{"formula": "Re at the Σ19 (116)[1-10] symmetric tilt grain boundary in bcc Mo", "case": "one solute atom per 0.61 nm²", "xc": "r2SCAN meta-GGA", "remark": "not checked against measurements", "free-surface segregation energy from a substitutional site in bulk Mo (negative if bound) (solute left where the cleavage finds it) [eV]": 0.15}
{"formula": "Cu-segregated Mo(001)/TiN(001) coincidence interface", "case": "one solute atom per 0.79 nm², matched at 8:9 surface cells, rotated by 45°, TiN strained by -0.7% and -0.7%", "xc": "r2SCAN meta-GGA", "remark": "not checked against measurements; an idealized interface, with no sites tried inside the TiN", "free-surface segregation energy from a substitutional site in bulk Mo (negative if bound) (solute on the Mo fracture surface) [eV]": -1.59}
{"formula": "F at the coincidence-site interface formed by Mo(110) and wurtzite-type AlN(000-1) with N termination", "case": "one solute atom per 0.84 nm², matched at 6:5 surface cells, rotated by 19.5°, AlN strained by 1.4% and -0.6%", "xc": "r2SCAN meta-GGA", "remark": "not checked against measurements; an idealized interface, with no sites tried inside the AlN; a lower, rearranged form isn't counted; a lower, rearranged form on a fracture surface isn't counted", "free-surface segregation energy from a substitutional site in bulk Mo (negative if bound) (solute on the Mo fracture surface) [eV]": -5.25}
{"formula": "Co segregant at the coincidence interface between Mo(110) and β-Si₃N₄(0001)", "case": "one solute atom per 1.05 nm², matched at 15:2 surface cells, rotated by 19.5°, Si3N4 strained by 3.6% and 1.5%", "xc": "r2SCAN meta-GGA", "remark": "not checked against measurements; an idealized interface, with no sites tried inside the Si3N4", "free-surface segregation energy from a substitutional site in bulk Mo (negative if bound) (solute on the Mo fracture surface) [eV]": -0.47}
{"formula": "P solute atom at a CSL interface of Mo(110) and Ru(0001)", "case": "one solute atom per 1.05 nm², matched at 15:16 surface cells, rotated by 24.7°, Ru strained by 3% and 0.9%", "xc": "r2SCAN meta-GGA", "remark": "not checked against measurements; an idealized interface, with no sites tried inside the Ru", "free-surface segregation energy from a substitutional site in bulk Mo (negative if bound) (solute on the Ru fracture surface) [eV]": -2.44}
{"formula": "Ti at the coincidence interface of Mo(110) with N-terminated WC-type TaN(0001)", "case": "one solute atom per 1.05 nm², matched at 15:14 surface cells, rotated by 0.4°, TaN strained by 1.4% and -0.7%", "xc": "r2SCAN meta-GGA", "remark": "not checked against measurements; an idealized interface, with no sites tried inside the TaN; the fracture surfaces are metastable", "free-surface segregation energy from a substitutional site in bulk Mo (negative if bound) (solute on the TaN fracture surface) [eV]": -3.36}